Calculated properties

## H at the Σ7 (321)[-111] symmetric tilt grain boundary in bcc W, most stable site, one solute atom per 0.94 nm²
r²SCAN results
r_min(H–W) measured from the solute: 1.91 Å
net Bader charge of the H solute: -0.49 e
Voronoi volume VV of solute H: 11.6 Å³